rhombohedral perovskite CsGeBr3, gap: G0W0, wavelength: 1550, thickness: 500 by r2SCAN+rVV10 with independent particles and G0W0's gap, at 1550 nm => index of refraction at λ = 1550 nm (if hν is below the direct bandgap) 2.17, refractive-index anisotropy Δn at 1550 nm (when below the direct energy gap) 0.021